Computed values

Crystal & Symmetry & System & Method & ΔE_sub [eV] \\
\hline
BeSe & P3̄m1 & arsenic replacing selenium, 1 out of 18 & MACE-MPA-0+D3(BJ) (machine-learned potential) & 2.08 \\